When the initial uptake of (cyclopentadienyl)tris(dimethylamido)hafnium with no inhibitor on bare Cu(111) versus 4H-SiC(0001), with one OH on each top Si atom (at 10 Pa precursor) is calculated with transition-state theory on optB88-vdW//r²SCAN+rVV10 (no better than guessing on published processes) (remark: r2SCAN+rVV10 missed its lab check on sticking probabilities; first steps on ideal surfaces, not a film's selectivity; this approach missed its lab check on selectivity; uptake on Cu(111) may be too high; uptake on hydroxylated SiC may be too high), the log₁₀ of the uptake selectivity ratio, Cu(111) over hydroxylated SiC, at 150 °C is 0.0, the log₁₀ of the uptake selectivity ratio, Cu(111) over hydroxylated SiC, at 250 °C is 0.1 and the log₁₀ of the uptake selectivity ratio, Cu(111) over hydroxylated SiC, at 350 °C is 0.3.